Calculations on Mg2Sn2As3P (C2) with r²SCAN's bands fitted to HSE06's (with spin-orbit coupling) yield a band gap of the bands used, in HSE06 with spin-orbit coupling of 1.41 eV. Calculations on LiCuGa2Te4 (lithium copper gallium telluride) (I-4) with r²SCAN's bands fitted to HSE06's (with spin-orbit coupling) yield a band gap of the bands used, in HSE06 with spin-orbit coupling of 1.59 eV. Calculations on La2GeCl2 (P-3m1) with r²SCAN's bands fitted to HSE06's (with spin-orbit coupling) yield a band gap of the bands used, in HSE06 with spin-orbit coupling of 0.74 eV. Calculations on LiSi2N3 (Cmc21) with r²SCAN's bands fitted to HSE06's (with spin-orbit coupling) yield a band gap of the bands used, in HSE06 with spin-orbit coupling of 6.51 eV.